Calculated properties

hybrid DFT (HSE06) predicts that interstitial carbon next to a magnesium dopant on a silicon site in 4H-SiC (P6₃mc, #186) (4H polytype, charge -1, spin 1/2, on the quasi-cubic site of Si, about Cs symmetry, nucleus: C with 3 Si at 1.82 Å and 1 Mg at 2.05 Å, 2.95 Å from the atom with the most spin, mean of 2 alike) has an isotropic ¹³C hyperfine coupling constant of 7.91 MHz, an axial component b of the carbon-13 hyperfine tensor (A∥ = a + 2b) of 1.34 MHz, a site spin magnetisation (Voronoi-cell integration) of 0.011 electrons, a net s-electron spin within the atom's projector augmented-wave sphere of 0.001 electrons and a N_p↑ − N_p↓ in the atom's PAW sphere of 0.005 electrons.
r2SCAN on HSE06 geometries gives gold on a lattice site in cubic diamond (C) (charge +1, spin 1, about C3v symmetry, nucleus: C with 3 C at 1.50 Å and 1 Au at 1.90 Å, 1.9 Å from the atom with the most spin) (remark: in a test radical the isotropic part was over 25% off the all-electron value) an isotropic ¹³C hyperfine coupling constant of -3.55 MHz and an axial component b of the carbon-13 hyperfine tensor (A∥ = a + 2b) of -1.19 MHz.